DFT results

r2SCAN run on CuGeAsS in R3m, neutral S vacancy, S-rich finished: defect formation energy = 1.73 eV
r2SCAN+rVV10 run on CdLa₃O in Imma finished: elongation of the equilibrium morphology = 1, Wulff shape flatness = 1, area fraction of the dominant facet family in the Wulff shape = 25 %, weighted surface energy γ̄ (Wulff shape) = 1.101 J/m^2, formation energy ΔEf for a 5 nm crystallite = -1.221 eV/atom, degree of sphericity of the equilibrium crystal habit = 0.96
G0W0 with spin-orbit coupling run on In3AsO7 in C2221 finished: calculated energy gap = 2.81 eV
the study of adsorption in HSE06+D4 (starting from r2SCAN's structures) run on GaInN₂ (110) surface in Pmc2₁ finished: ΔE_ads of H (HSE06-D4) = -1.32 eV
r2SCAN run on MoZr₅N₆ in C2/m finished: K0 = 270 GPa
the study of adsorption in HSE06+D4 (starting from r2SCAN+rVV10's structures) run on GeTe2 in I-42d, (100) surface finished: ΔE_ads of S (HSE06-D4) = 0.00 eV
LDA run on ZrGe2O6 in P-31m finished: calculated density = 6.01 g cm⁻³, E_hull (compound itself excluded from the hull) = 47 meV atom⁻¹
r2SCAN+rVV10 run on InAsTe in Pnma finished: calculated lowest direct bandgap = 0.48 eV
r2SCAN run on Ba2PaP3 in C2/m finished: ΔHf = -1.38 eV/atom
r2SCAN+U run on wolframite-type MnMoO4 in P2/c, (010) surface finished: surface energy γ = 0.48 J/m^2
r2SCAN run on SnZnMgO₄ (211) surface in P4₁22 (remark: may be polar) finished: surface energy γ = 1.68 J/m^2
PBEsol run on SnNi₄Zr (110) surface in F-43m, no spin finished: surface energy γ = 1.92 J/m^2